Calculated properties

AlOCl in Pca21, sheet, 1 layer; rVV10; IP 8.17 eV